Calculated properties

diamond cubic elemental silicon, Nb interstitial (Nb_i), charge +2, spin 3/2, about Td symmetry, nucleus: Nb with 10 Si at 2.49 to 2.79 Å, part of the defect and with the most spin by DD-PBE0 on HSE06 geometries (remark: transition-metal guests' couplings missed their lab check; sensitive to the k-mesh; much of the isotropic part may be the PAW potential's error; the PAW potential put a test molecule's isotropic part far off; the orbital term is left out, and may be large) -> isotropic HFCC of niobium-93 -44.4 MHz